Computed values

## sodium metaaluminate (NaAlO2) (Pna2_1)
the RPA on the volume (on PBEsol's orbitals) results
equilibrium volume V0 within the random phase approximation (RPA): 12.49 A^3/atom